Compound; Theory; Energy relative to the initial configuration [eV]
Si: the Si(001) surface with 1 B, 1 Cl and 2 H added, structure 7594d8; PBEsol; -3.02